Within DFT-LDA, rutile TiO2 with 1 Zr for Ti in 8 formula units ((110) film clamped to the lattice of IrO2, space group P1, the ideal rutile cell's axes a ≤ b, single domain at 0 K and fixed strain) (remark: the same calculation in r2SCAN+rVV10 missed its lab check; for one orientation of the dopants; the cell is polar, so this may be a frozen ferroelectric's response; r2SCAN+rVV10 missed a lab check of how strain shifts anatase's soft mode; undoped rutile TiO2 comes out much too soft) is found to have a polarization induced by 1 MV/cm (normal to the film, in the softer sense) of 16.81 μC/cm² and an energy density stored at 1 MV/cm (normal to the film, in the softer sense) of 8.52 J/cm³. Tin on an antimony site at a coherent twin boundary (CTB) on (111) in GaSb [F$\bar{4}$3m] (rotation-type twin, total supercell charge -1) was studied in PBEsol on r2SCAN geometries (remark: not checked against measurements), where its segregation energy (on the site nearest the fault plane, negative if bound, from the side of the polar fault on which the guest's energy is lower) equals 0.014 eV and its segregation energy (on the lowest site near the fault, negative if bound, from the side of the polar fault on which the guest's energy is lower) equals 0.000 eV. Within rev-vdW-DF2, gamma-ZrH [P42/mmc] (remark: not checked against measurements) is found to have a harmonic enthalpy of formation at 298 K (from solid Zr and H2 gas at 1 bar) of -0.420 eV/atom. Within harmonic transition-state theory on r2SCAN+rVV10//rev-vdW-DF2, MoO$_{2}$(NH$_{2}$)Cl* dissociation to MoO$_{2}$(NH$_{2}$)* and Cl* on the Mo/N termination of β-Mo$_{2}$N(001) (remark: the same calculation in rev-vdW-DF2 missed its lab check on barriers; the program warned about an electronic state) is found to have a log10 of the forward rate constant in s⁻¹ (200 °C) of 8.1, a log10 of the forward rate constant in s⁻¹ (300 °C) of 9.1, a log10 of the forward rate constant in s⁻¹ (400 °C) of 9.7 and a log10 of the backward rate constant in s⁻¹ (300 °C, per site at unit coverages) of 13.0.